HSE06+SOC gives conduction electrons in Ca₄(CN₂)N₂ in Pnma, no. 62 a (S²σ/τ)_max at room temperature of 3.0 ×10¹⁰ W/(m K² s), a (S²σ/τ)_max at T = 600 K of 8.0 ×10¹⁰ W/(m K² s) and a (S²σ/τ)_max at T = 900 K of 13 ×10¹⁰ W/(m K² s).